According to DFT-r2SCAN, Na4Cd3In in P-4m2 has a phonon-limited resistivity at 300 K along the best direction in r2SCAN, with any correction for spin-orbit coupling of 18.53 μΩ cm.